When SmSI(0001) (R-3m) (I-terminated, with Sm beneath) is calculated with r2SCAN+rVV10, the outer atoms move out from slab middle (I) is 0.00 Å. We ran DFT (r2SCAN) on Ir3LaB2(0001) (P6/mmm) (terminated by half a layer of Ir, with LaB2 beneath) and found that its outer atoms move out from slab middle (Ir) is -0.52 Å. We ran DFT (r2SCAN) on Pd2Ca3P4(010) (C2/m) (Pd2Ca3P4-terminated, with Pd2Ca3P4 beneath) and found that its outer atoms move out from slab middle (Pd) is -0.22 Å. When the (10-10) surface of Sc3IrGa3Ge2 (P-62m) (ending in Sc over Ge) is calculated with DFT (r2SCAN), the outer atoms move out from slab middle (Sc) is -0.17 Å. When In4PdRh3(0001) (R-3m) (terminated by half a layer of Pd, with In beneath) is calculated with DFT (r2SCAN), the outer atoms move out from slab middle (Pd) is -0.35 Å. When TiZr2Te6(40-1) (C2/m) (Te-terminated, with Te, Zr, Te and Ti beneath) is calculated with r2SCAN+rVV10, the outer atoms move out from slab middle (Te) is -0.54 Å. When SnTi3(111) (Pm-3m) (SnTi3-terminated, with SnTi3 beneath) is calculated with DFT (r2SCAN), the outer atoms move out from slab middle (Sn) is 0.16 Å and the outer atoms move out from slab middle (Ti) is -0.12 Å. When ScSe5(021) (Cmcm) (Se-terminated, with Se, Sc, Se and Se beneath) is calculated with r2SCAN+rVV10, the outer atoms move out from slab middle (Se) is 0.10 Å. We ran r2SCAN+rVV10 on C10H10Cl4MnN2(20-1) (C2/c) (H-terminated, with CH beneath) and found that its outer atoms move out from slab middle (H) is 0.28 Å. We ran DFT (r2SCAN) on In3Rh2Y2(31-1) (C2/m) (Rh-terminated, with Y beneath) and found that its outer atoms move out from slab middle (Rh) is -0.37 Å. When the (001) surface of stannite Cu2ZnSiTe4 (I-42m) (ending in half a plane of Cu over 2 Te) is calculated with r2SCAN+rVV10, the outer atoms move out from slab middle (Cu) is -1.18 Å. When CdI2-type magnesium iodide(0001) (I-terminated, with Mg beneath) is calculated with r2SCAN+rVV10, the outer atoms move out from slab middle (I) is 0.00 Å. When Ni2La2O5(011) (C2/c) (O-terminated, with 2 O beneath) is calculated with r2SCAN+U, the outer atoms move out from slab middle (O) is -0.11 Å. When AlTi2N(10-11) (R-3m) (terminated by half a layer of Al, with Ti beneath) is calculated with DFT (r2SCAN), the outer atoms move out from slab middle (Al) is -0.32 Å. We ran r2SCAN+rVV10 on the (100) surface of Ba2PdP3 (P21/c) (ending in Ba over 2 P) and found that its outer atoms move out from slab middle (Ba) is -0.12 Å. When ZrCu2Te3(20-1) (C2/m) (Te-terminated, with Te and Zr beneath) is calculated with r2SCAN+rVV10, the outer atoms move out from slab middle (Te) is 0.01 Å. When Fe3CaO5(130) (Cmcm) (CaO-terminated, with 2 O beneath) is calculated with r2SCAN+U, the outer atoms move out from slab middle (O) is 0.02 Å and the outer atoms move out from slab middle (Ca) is -0.04 Å. When hcp erbium(10-10) (Er-terminated, with Er beneath) is calculated with DFT (r2SCAN), the outer atoms move out from slab middle (Er) is -0.09 Å. When Sc5Te4(100) (I4/m) (Te-terminated, with Sc beneath) is calculated with r2SCAN+rVV10, the outer atoms move out from slab middle (Te) is 0.05 Å. We ran DFT (r2SCAN) on A15 vanadium-gallium(111) (Pm-3n) (terminated by half a layer of V, with Ga beneath) and found that its outer atoms move out from slab middle (V) is -0.20 Å. We ran DFT (r2SCAN) on the (103) surface of La3Ta2N5Se2 (I4/mmm) (ending in half a plane of La over Se) and found that its outer atoms move out from slab middle (La) is -0.41 Å. When Pb3AlZr5(10-11) (P6_3/mcm) (terminated by half a layer of Zr2Al, with Pb beneath) is calculated with DFT (r2SCAN), the outer atoms move out from slab middle (Zr) is -0.38 Å and the outer atoms move out from slab middle (Al) is -0.03 Å. When the (110) surface plane of KReO4 (potassium perrhenate) (I4_1/a) (O-terminated, with O beneath) is calculated with DFT (r2SCAN), the outer atoms move out from slab middle (O) is -0.07 Å. We ran DFT (r2SCAN) on ScZnAgF6(0001) (P-31c) (terminated by half a layer of Ag, with 3 F beneath) and found that its outer atoms move out from slab middle (Ag) is -0.57 Å.